Computed values

Al1 Co6 Fe3 In2 (space group Immm) by MACE-MPA-0 (machine-learned potential) -> volume 12.8 Å³ per atom
NbMoPd4 (space group Pmmm) by GGA-PBEsol -> volume 14.9 Å³ per atom